Simulation summary

Task: estimate the DFT (PBEsol) result for Ni2IrCoSi8 (R-3m) (+2% uniaxial strain along [0001], other dimensions held).
Answer: density of electronic states g(E) within roughly 0.4 eV on either side of the Fermi level 0.218 states/eV per atom, ΔE vs. the undeformed cell 4.952 meV/atom and stress along the uniaxial loading direction (positive for tension) 5.609 GPa

Q: What does GFN1-xTB (tight binding) give for MoNbS4 (P-6m2)?
A: The cell volume per atom is 17.0 Å³ per atom.

Task: estimate the DFT (PBE) result for a two-dimensional (2D) nanosheet of ZrVSe4.
Answer: net magnetization 0.19 μ_B/atom

Task: estimate the r2SCAN meta-GGA result for Cu2InAlS4 (P-3m1).
Answer: directional harmonic mean hole mass ⟨1/mh*⟩⁻¹ 0.770 mₑ

Q: What does DFT (PBEsol) give for ordered Ba0.5Sr0.5TiO3 (Cm) (-0.5% uniaxial strain along [100])?
A: The lattice parameter a is 5.567 Å, the cell parameter along the b axis is 5.578 Å, the c is 7.926 Å, the theoretical density is 5.623 g/cm^3, the mean nearest-neighbour distance is 2.058 Å and the minimum first-shell distance around Sr is 2.671 Å.

Q: What does DFT (PBEsol) give for HfTiGe2 (Pmma) (+1.2% biaxial strain in the (001) plane)?
A: The cell volume per atom is 17.0 Å³ per atom.

Task: estimate the vdW-DF2 result for In2AlSb3 (P3m1).
Answer: elastic tensor component C44 15.45 GPa, polycrystalline Poisson's ratio ν (Hill average) 0.258, empirically predicted hardness HV 2.634 GPa, vL (polycrystal) 3.435 km/s, isotropic aggregate VS 1.962 km/s and elastic Debye temperature θD 193.1 K

Task: estimate the rigid-ion Morse (force field) result for SnSc2SrO6 (R32).
Answer: cell volume per atom 12.8 Å³ per atom

Q: What does r2SCAN meta-GGA give for MnNa4N2S (P4/mmm)?
A: The cell volume per atom is 15.1 Å³ per atom.

Q: What does PET-OMat-S+D3(BJ) (machine-learned potential) give for 1T-stannic selenide (-0.75% uniaxial strain along [1-100]) (remark: without LO-TO splitting)?
A: The ω_max(Γ) is 248 cm^-1.

Task: estimate the DFT-LDA result for vanadium(III) nitride (Fm-3m).
Answer: theoretical density 6.527 g/cm^3, mean nearest-neighbour distance 2.022 Å, lattice parameter a 4.043 Å and average N-site bond length (6 nearest neighbors) 2.022 Å
In experiments on VN (Fm-3m), the density is 6.1 g/cm³ (300 K) and a = 4.135 Å (NaCl type, powder, 302 K, X-ray diffraction).

Q: What does DFT (PBEsol) give for ordered HfSn0.5Si0.5O4 (I-4m2)?
A: The elastic tensor component C33 is 439.5 GPa, the elastic tensor component C44 is 53.32 GPa, the polycrystalline Poisson's ratio ν (Hill average) is 0.352, the vL (polycrystal) is 6.386 km/s, the isotropic aggregate VS is 3.050 km/s and the elastic Debye temperature θD is 447.2 K.

Q: What does HSEsol give for a two-dimensional (2D) nanosheet of chromium germanium tritelluride (+2.4% biaxial strain in its plane)?
A: The EA is 4.35 eV.

Task: estimate the MS2 result for In3I2Br (P-6m2).
Answer: directional harmonic mean hole mass ⟨1/mh*⟩⁻¹ 0.223 mₑ

Task: estimate the DFT (PBEsol) result for Ni2CoFe5B8 (Pm) (-2% uniaxial strain along [100]).
Answer: net magnetization 0.20 μ_B/atom

Q: What does DFT-LDA give for ReMoSTe3 (P3m1)?
A: The density of electronic states g(E) within roughly 0.2 eV on either side of the Fermi level is 0.516 states/eV per atom.

Q: What does DFT (PBE) give for NbWSi4 (C2/m)?
A: The density of electronic states g(E) within roughly 0.2 eV on either side of the Fermi level is 0.263 states/eV per atom.

Q: What does MACE-MPA-0 (machine-learned potential) give for Bi3AlO6 (R3)?
A: The cell volume per atom is 14.7 Å³ per atom.

Task: estimate the PET-OMAD-S (machine-learned potential) result for PbSiGe2 (P3m1).
Answer: cell volume per atom 26.0 Å³ per atom

Task: estimate the rSCAN result for beta-cobalt metal.
Answer: net magnetization 1.83 μ_B/atom
Measurements on it find a saturation moment per atom of 1.7 μB (fcc, bulk phase value).

Task: estimate the DFT (PBE) result for Cd3Au2Ni3 (Pmmm).
Answer: bulk modulus 118 GPa

Q: What does LAK give for RuRe (Pm-3m) (remark: doubtful)?
A: The net magnetization is 1.13 μ_B/atom.

Q: What does PET-OMat-S (machine-learned potential) give for ordered Ta0.5Nb0.5C (P-6)?
A: The modulus of rigidity (Hill average) is 116.6 GPa, the polycrystalline Young's modulus (Hill) is 302.1 GPa, the elastic tensor component C11 is 370.6 GPa, the elastic tensor component C12 is 192.5 GPa, the elastic tensor component C13 is 134.0 GPa and the elastic tensor component C33 is 574.3 GPa.

Q: What does rev-vdW-DF2 give for VCaAsO6 (Cm) (+1% biaxial strain in the (001) plane, other dimensions held)?
A: The calculated bandgap energy is 2.16 eV.